Computed values

[r2SCAN] KNaN2Cl (C2/m, #12): mean bond length at the K site for 8-fold coordination = 2.950 angstrom, mean bond length at the Na site for 8-fold coordination = 2.786 angstrom